DFT results

Q: What does r²SCAN+rVV10 give for the Ru monomer on Mo(110) with a quarter of the first-layer atoms replaced by Mg (remark: the added element's arrangement is assumed)?
A: The shortest distance to an Mo atom at the transition state of the lowest-barrier hop is 2.16 Å, the adatom height at the transition state of the easiest hop, relative to the clean surface's outermost atom is 1.31 Å, the net atomic charge from Bader analysis at the saddle of the easiest hop is -0.80 e and the adatom spin moment magnitude (Hirshfeld) at the lowest-barrier hopping saddle point is 0.00 Bohr magnetons.